* Ge4SeTe3 (Cm, monoclinic), biaxially strained by -2.4% in the (001) plane: r²SCAN V/N 26.2 Å3/atom
* In6NP3As2 (Pm, monoclinic): MACE-MPA-0+D3(BJ) (machine-learned potential) (remark: without LO-TO splitting) highest phonon wavenumber at q = 0 (without LO–TO splitting) 468 cm^-1
* LiCa2RuO6 (I4/m, tetragonal): r²SCAN DOS near EF (about ±0.2 eV) 0.317 states/eV per atom, spin polarisation of the electronic states near the Fermi level 98.46 %, maximum site-projected spin moment 0.627 Bohr magnetons
* copper germanium selenide (Cu2GeSe3) (Cmc21, orthorhombic): PET-OMat-S (machine-learned potential) lowest q = 0 optical phonon frequency ν_opt (minus sign if imaginary) 42.77 cm^-1
* Rb3NbSe3Te (Cc, monoclinic): LDA (remark: doubtful: it includes the strain energy of another functional's geometry) energy relative to the R3m ordering 2.565 meV per atom
* CrAu3 (Pm-3m): r²SCAN B0 138 GPa
* FeNiSi (P63/mmc, hexagonal): r²SCAN DOS near EF (about ±0.2 eV) 0.749 states/eV per atom, spin polarisation of the electronic states near the Fermi level -64.61 %, maximum site-projected spin moment 2.659 Bohr magnetons
* HfMoNb (P4/nmm): PET-OMAD-S (machine-learned potential) polycrystalline shear modulus in the Voigt-Reuss-Hill approximation 39.26 GPa, isotropic Young's modulus in the Voigt–Reuss–Hill (VRH) scheme 107.4 GPa, elastic stiffness constant C11 223.9 GPa, elastic stiffness constant C12 107.0 GPa, elastic stiffness constant C13 90.58 GPa, elastic stiffness constant C33 201.9 GPa